Calculated properties

1. bare Ni(111) surface, ordered monolayer of the alkyne C20H38 (R-C≡CH → RCC* + ½ H2, R = octadecyl), molecules packed at 4.81 per nm², 1 to a cell: r²SCAN+rVV10 on rev-vdW-DF2 geometries (remark: not checked against measurements; uncertain by about 0.2 μB) FM slab spin moment difference, coated minus uncoated -1.1 μB per molecule